SiH<sub>3</sub>CH<sub>3</sub>* → CH<sub>3</sub>* + SiH<sub>3</sub>* on MnP-type RhSi(011) (axes b < a < c), Si termination, 12.6 Si per nm² precoverage, 1.58 nm² surface supercell; optB88-vdW//rev-vdW-DF2 (remark: the same calculation in rev-vdW-DF2 missed its lab check on clean surfaces' barriers; the search may have missed a lower arrangement of the layer); E<sub>TS</sub> − E<sub>IS</sub>, with the adsorbed reactant as initial state: 1.66 eV; transition-state energy relative to the separately adsorbed products: 2.40 eV; transition-state energy relative to the gas-phase reactant: 1.23 eV
pristine wurtzite ZnO(10-10), etch step *ZnF + HF(g) → *ZnF-F + H (on 1 O), where F is shared with Zn (HF splitting its H-F bond; once the site has reacted with 1 HF), 1.34 nm² supercell; transition-state theory on r2SCAN+rVV10 (remark: not checked against measurements; a barrierless path may exist; a higher saddle may lie on the way; a lower path may exist); decadic logarithm of the barrier-crossing rate constant in s⁻¹ from the adsorbed state at 25 °C: 2.2; decadic logarithm of the barrier-crossing rate constant in s⁻¹ from the adsorbed state at 250 °C: 6.8; decadic logarithm of the barrier-crossing rate constant in s⁻¹ from the adsorbed state at 600 °C: 9.2
hydroxylated h-La<sub>2</sub>O<sub>3</sub>(0001) slab carrying 10.0 OH groups per nm², band of the bend of OH bonded to two La and Mo (mixed with the Mo-O stretch of O bonded to La and Mo; the higher in wavenumber of 2 such; one mode per cell) at the reacting site after the step O-H* + MoO2Cl2 → O-MoO2Cl* + HCl, 1.2 nm² supercell; r2SCAN+rVV10 (remark: such values missed their lab check in r2SCAN+rVV10; one of several forms of this termination; the product may have lower forms); harmonic normal-mode frequency: 872 1/cm; ω<sub>harm</sub> (D in place of H): 651 1/cm
Bi-doped Si<sub>3</sub>Ge (P-4m2, 1.04% of Si sites substituted, 3.8×10²⁰ cm⁻³), ordered alloy, periodic neutral dopants, site beside 2 Si and 2 Ge, undoped r2SCAN lattice, site symmetry mm2, no SOC; HSE06 on r2SCAN geometries (remark: not checked against measurements; another form is close in energy, and other methods may prefer it); v<sub>doped</sub>/v<sub>undoped</sub> (band velocity at the Fermi surface, supercell folding corrected): 0.97; unfolded spectral weight at the Fermi wave vector k<sub>F</sub>: 93 %; Bi contribution to the band at the Fermi level: 3.3 %; replaced-atom character of the undoped band at the Fermi surface: 0.7 %
hafnium(III) nitride (#225), Rh dissolved, element-rich limits at μ<sub>i</sub> = μ<sub>i</sub>(pure element) or where a vacancy formation energy reaches zero, other compounds neglected; RPBE on r2SCAN geometries (remark: the same calculation in r2SCAN missed its lab check); equilibrium E<sub>a</sub> for Hf-vacancy-assisted diffusion from the ground-state site, Hf-rich: 3.56 eV; equilibrium E<sub>a</sub> for N-vacancy-assisted diffusion from the ground-state site, Hf-rich: 2.96 eV; equilibrium E<sub>a</sub> for Hf-vacancy-assisted diffusion from the ground-state site, N-rich: 2.61 eV; equilibrium E<sub>a</sub> for N-vacancy-assisted diffusion from the ground-state site, N-rich: 5.08 eV
indium gallium zinc oxide (#10), point defect Os<sub>Ga</sub>, Ga and Zn ordered in rows, charge 0, spin 3/2, about Cs symmetry, nucleus: Ga with 5 O at 1.92 to 2.00 Å, 3.19 Å from the atom with the most spin; r2SCAN on HSE06 geometries; ⁶⁹Ga quadrupole coupling constant: 14.2 MHz; ∫(ρ↑ − ρ↓) dV over the atom's Voronoi cell: -0.003 electrons
H-free a-SiO_xC_y with 9 at.% C (cell composition Si<sub>42</sub>C<sub>10</sub>O<sub>64</sub>), reaction Si-O + CH3OH → Si-OCH3 + H-O of one molecule with one Si-O bond, cleavage of one 1.68 Å bond chosen for a low-lying product, between an attacked Si bonded to 3 O and 1 C and a leaving O bridging 2 Si at an angle of 125°; r2SCAN+rVV10 (remark: the glass is a bond-switching model); ZPVE contribution to the reactant-complex energy (w.r.t. the infinitely separated molecule and glass): 0.08 eV; ZPE of the transition state minus that of the free gas and the empty glass: 0.01 eV; ZPE(products) − ZPE(free reactant molecule) − ZPE(empty glass): 0.07 eV
HF adsorbed on Si-terminated tetragonal WSi2(112) precovered with 14.5 F per nm², 1.24 nm² cell; rev-vdW-DF2 (remark: this method missed its lab check on clean surfaces; the surface itself rearranges; the layer rearranges into a lower form than its reference; the layer has a lower arrangement that the search missed; may include a further rebuilding of the surface); binding energy to the surface (negative if bound): -0.32 eV; ΔE<sub>ads</sub> relative to the clean surface (positive = weaker adsorption): -0.07 eV
Si(100)-(2×1), with one F on each dimer atom, one impact of a neutral 25 eV Kr atom, incident along the normal, on a line that passes 1.31 Å from Si 2.5 Å below the top and 0.63 Å from Si 3.9 Å below the top, slab at 0 K, depths below the host's highest atom, negative above it; r2SCAN molecular dynamics (remark: one trajectory, not a mean); projectile kinetic energy at 1.3 fs: 25.02 eV; projectile kinetic energy at 9.8 fs: 24.94 eV; projectile kinetic energy at 18.4 fs: 24.47 eV; projectile kinetic energy at 27.2 fs: 23.44 eV; projectile kinetic energy at 36.1 fs: 22.74 eV; projectile kinetic energy at 45.1 fs: 22.45 eV
3C-SiC(001) 2×1 covered by H, reaction NH2(g) + H* → NH3(g) (abstraction by a radical) at a surface Si atom, surface cell area 1.52 nm²; RPBE//r2SCAN+rVV10 (remark: not checked against measurements; an electron probably moves on adsorption; other bonds change too; the surface has already gained unpaired spins); adsorption energy of the reactant before it reacts (negative values mean binding): -1.22 eV
the transition state of the gas-phase protolysis Al(CH3)2Cl + HN(CH3)2 → Al(N(CH3)2)(CH3)Cl + CH4, singlet path; ωB97X-D3(BJ); r_H–C (forming bond): 1.40 angstrom; H–C Mayer bond order (forming bond): 0.47
amorphous 1:2:1 indium-gallium-zinc oxide, Zn atom (bonded to 4 O at 1.94 to 2.09 Å), quenched sample no. 5, free of defects; LAK on r2SCAN geometries (remark: such values missed their lab check; a learned potential made the glass); C_Q(⁶⁷Zn): -18.7 MHz
amorphous 1:1:4 indium-gallium-zinc oxide, O atom (neighbours Zn at 1.96 Å (which has 4 O), Zn at 2.00 Å (4 O), In at 2.13 Å (5 O), In at 2.19 Å (5 O)), quenched structure 5, no defects, broadening of 1 eV, energy axis shifted so the ZnO peak matches experiment; r2SCAN with a full core hole (remark: such values missed their lab check; a learned potential made the glass); O K-edge XANES onset energy at σ = 0.25 Mb: 531.79 eV; normalized first moment of the O K-edge XAS spectrum over 528–548 eV: 538.49 eV; E<sub>peak</sub> (O K-edge XAS, peak 1 of 3): 533.9 eV; O K-edge XAS peak position (peak 2 of 3): 538.4 eV; oxygen K-edge NEXAFS peak position (3rd peak out of 3): 546.0 eV
hydroxylated m-ZrO<sub>2</sub>(-111) slab with 4.5 bridge-bonded OH per nm² of surface, surface O atom (bonded to 3 Zr, and to Zr of the adsorbate; 1.0 Å below the adsorbate-free surface's top heavy atom) beside the adsorbed product of the step O-Zr(NMe2)3* → O-Zr(NMe2)(NMeCH2)* + HNMe2 (earlier: Zr(NMe2)4 binds at O-H and loses NMe2 as HNMe2), coverage = 0.75/nm2; r2SCAN on r2SCAN+rVV10 geometries (remark: the product may have lower forms); Bader charge on O in the ground state: -1.34 e; Q<sub>Bader</sub> of O (final state, incl. core-hole charge): -0.84 e
an O vacancy near the interface of SiO2 on the polar faces of Al0.25Ga0.75N, 3.0 Å into the amorphous SiO2 from interface 1, the metal face, (0001), of Al0.25Ga0.75N against SiO2, total charge 0, reaction: Si-Si + H2O → Si-OH + H-Si; HSE (remark: one path at one site in one model; may include a change elsewhere in the stack; more than one step, with one saddle converged; not checked against measurements); E<sub>TS</sub> relative to neutral site + H<sub>2</sub>O(g): 2.23 eV
amorphous 2:1:3 indium-gallium-zinc oxide, O atom (bonded to 1 In and 3 Zn at 1.92 to 2.13 Å), quenched sample no. 3, free of defects; r2SCAN with semicore states (remark: such values missed their lab check; a learned potential made the glass); oxygen-17 quadrupolar coupling C_Q: -1.65 MHz
4-atom platinum cluster supported on monolayer PtSe<sub>2</sub> in the 1T phase; r2SCAN+rVV10 (remark: this method missed its lab check; reactions weren't searched for, so a lower one may exist); energy of a surface-bond-breaking form relative to the ground-state intact form: -0.09 eV
wurtzite GaN (P63mc), interstitial Au, charge 0, spin 1/2, about C1 symmetry, nucleus: Au with 2 N at 1.99 to 2.04 Å and 5 Ga at 2.29 to 2.69 Å, part of the defect, 2.29 Å from the atom with the most spin; DD-PBE0 on HSE06 geometries; ∫(ρ↑ − ρ↓) dV over the atom's Voronoi cell: 0.013 electrons
amorphous HfO2 with 6.7 OH per nm², band of the O-H stretch of OH bonded to Hf and Mo (one mode per cell) at the reacting site after the step O-H* + MoO2Cl2 → O-MoO2Cl* + HCl, 1.2 nm² cell; rev-vdW-DF2 (remark: such values missed their lab check in r2SCAN+rVV10; one small patch, and a learned potential made the glass; the product may have lower forms); harmonic normal-mode frequency: 3581 1/cm
beta-Ga2O3 (C2/m), Au on Ga's site, on the Ga site with 6 O neighbours at a mean 2.00 Å, net spin 1 μB at charge -1 and 0 μB at charge -2; DD-r2SCAN (remark: it has rearranged away from the named sites; such values missed their lab check); relaxation energy in charge state -1, from the equilibrium geometry of charge state -2: 1.78 eV; relaxation energy in charge state -2, from the equilibrium geometry of charge state -1: 1.98 eV
elementary step Pt(cyclo[CCHCHCHCH])(CH<sub>3</sub>)<sub>3</sub>(ads) → Pt(CH<sub>3</sub>)<sub>3</sub>(ads) + cyclo[CCHCHCHCH](ads) on the Pt(111) surface; harmonic transition-state theory on optB88-vdW//rev-vdW-DF2 (remark: the same calculation in rev-vdW-DF2 missed its lab check on barriers; an adsorbate's ring lies on the surface, and has nearly left its metal; a pose with a barely broken bond is lower; the saddle has no imaginary mode on a rigid slab); log10 k<sub>f</sub>(200 °C) in s⁻¹: 11.0; log10 k<sub>f</sub>(300 °C) in s⁻¹: 11.5; log10 k<sub>f</sub>(400 °C) in s⁻¹: 11.7
fivefold site of GaF<sub>3</sub>(01-12), reaction Ga* + 3 F* + 2 Hacnac(g) → Ga vacancy + GaF(acnac)2(g) + 2 HF(g) (acnac = 4-iminopent-2-en-2-olate) at a top Ga atom (originally bonded to 5 F), surface unit cell of 2.01 nm²; r2SCAN+rVV10 (remark: this method missed its lab check on which materials etch); overall reaction energy per atom removed: 3.54 eV
RuCl2(CO)3* → RuCl2(CO)2* + CO* on Ru(0001) precovered with 15.7 Zn atoms/nm², 1.02 nm² surface supercell; r2SCAN+rVV10//rev-vdW-DF2 (remark: the same calculation in rev-vdW-DF2 missed its lab check on clean surfaces' barriers); transition-state energy relative to the gas-phase reactant: -1.58 eV; transition-state energy relative to that on the clean surface, both referenced to the gas phase: 3.65 eV
one Ga adatom on defective free-standing monolayer 1T-PtSe<sub>2</sub> (one Pt vacancy), binding site reached from above, in-plane periodic sheet, 47 atoms per cell excluding the adatom; r2SCAN+rVV10; HOMO energy referenced to vacuum at the atom-bearing face: -4.99 eV; E<sub>LUMO</sub> vs. vacuum level on the side with the atom: -4.55 eV
O vacancy with added NH near the a-HfO<sub>2</sub>/a-InGaZn<sub>4</sub>O<sub>7</sub> interface, z = 0.2 Å into amorphous HfO<sub>2</sub>, with z = 0 at interface 1; HISS (remark: one site in one model; the defect moves or rebonds away from this site; a lower structure may be missing; the passivant doesn't stay bonded at the defect; a nearby site is lower; a lower state of another sort isn't counted; includes a wider rearrangement of the stack; an unsure charge correction; not checked against measurements); binding energy of NH relative to the isolated radical (Fermi energy at the a-InGaZn<sub>4</sub>O<sub>7</sub> valence-band maximum, positive if favourable): 8.35 eV; energy released on attaching a gas-phase NH radical with E<sub>F</sub> midway between the VBM and CBM of amorphous InGaZn<sub>4</sub>O<sub>7</sub>: 2.21 eV
zero-bias junction of FE Hf<sub>0.5</sub>Zr<sub>0.5</sub>O<sub>2</sub>(001) (Pca2_1) with Hf-terminated HfN(111) on both sides, 8 cation planes thick, ordered alloy, rock-salt HfN strained to fit the film, abrupt single-domain model, polarization counted from cubic fluorite, polarized from bottom to top, with one O moved from the film's outermost layer into the electrode at the top interface, one per 79 Å², neutral cell, planes counted from the interface that the polarization points away from; r2SCAN+rVV10 (remark: not checked against measurements; the electrode is strained by up to 5.3%; the film became distorted at an interface); LDOS at E<sub>F</sub> (cation plane 1): 0.19 per eV per cation; LDOS at E<sub>F</sub> (cation plane 2): 0.017 per eV per cation; LDOS at E<sub>F</sub> (cation plane 3): 0.0013 per eV per cation; LDOS at E<sub>F</sub> (cation plane 4): 0.00032 per eV per cation; LDOS at E<sub>F</sub> (cation plane 5): 0.0013 per eV per cation; LDOS at E<sub>F</sub> (cation plane 6): 0.015 per eV per cation
aluminium arsenide (#216), missing aluminum atom at the arsenic-terminated core of the 30° Shockley partial, Burgers vector 1/6⟨112⟩, line along ⟨110⟩, glide plane (111), core structure: glide set, with its core atoms paired along the line, one defect per 16.1 Å of line; r²SCAN (remark: not checked against measurements; includes the potential of a charged line, which depends on the cell); Fermi level above the bulk VBM at which the defect at the core changes between charge states -1 and -2: 0.78 eV
amorphous GaZnO_x (Ga/Zn = 2/1), O atom (bonded to 2 Ga and 1 Zn; 2.95 Å from the defect) at an O vacancy (charge 0; the missing O was bonded to 2 Ga and 1 Zn; nearest metals Ga at 1.5 Å, Ga at 1.7 Å, Zn at 2.6 Å, Zn at 3.2 Å and Ga at 3.6 Å); r²SCAN (remark: not checked against measurements; a learned potential made the glass; with the core hole its sign may differ); ΔE<sub>B</sub>(O 1s, initial state) with respect to the pristine-film O average: 0.42 eV; initial-state O 1s core-level binding energy shift relative to the same atom in the defect-free structure: 0.01 eV
aluminium nitride, Ti<sub>Al</sub>–Zn<sub>Al</sub> complex, charge +1, spin 1/2, about Cs symmetry, nucleus: Ti with 4 N at 1.89 to 1.93 Å, part of the defect, 4.95 Å from the atom with the most spin; PBEsol on HSE06 geometries (remark: transition-metal guests' couplings missed their lab check); isotropic hyperfine parameter a for ⁴⁷Ti: -2.12 MHz; dipolar hyperfine constant T for ⁴⁷Ti (A∥ = a<sub>iso</sub> + 2T): -0.21 MHz
yttrium on the hafnium site in an amorphous HfO<sub>2</sub>/amorphous SiO<sub>2</sub> stack between TiN(001) electrodes with 1.7 excess oxygen atoms per nm², 2.6 Å from the electrode surface plane at interface 1 (a-HfO<sub>2</sub>), coordinated by 1 N + 6 O, 8.6×10¹³ cm⁻²; GGA-PBEsol (remark: one site in one model; includes a wider rearrangement of the stack; only its sign was checked against measurements); electron Schottky barrier shift (positive if the effective work function rises): -0.07 eV
a shorted capacitor of polar (Pca21) Hf0.5Zr0.5O2 (001) between N-ended WN(0001) electrodes, 8 cation planes thick, ordered alloy, NiAs-type WN strained to fit the film, abrupt single-domain model, polarization counted from cubic fluorite; LDA on r2SCAN+rVV10 geometries (remark: the same calculation in HSE06 missed its lab check; the electrode is strained by up to 7.2%; the relaxation didn't fully converge; an electrode reconstructed); electron barrier height for polarization directed away from the interface: 0.96 eV; conduction-band offset from the electrode Fermi level (P toward the interface): 2.74 eV; hole SBH at the interface on the head side of the polarization vector: 1.29 eV
single Zn-for-Si substitution 0.7 Å under the mixed Si–Ti termination of TiSi(210), lattice parameters b < c < a; RPBE on rescaled rev-vdW-DF2 geometries (remark: the same calculation in rev-vdW-DF2 missed its lab check on pure metals; run without spin, though it may be magnetic); substitution energy of Zn for Si relative to bulk Zn and bulk Si: 1.43 eV; segregation energy relative to the equivalent site 5.0 Å below the surface (negative if this site is favored): 0.24 eV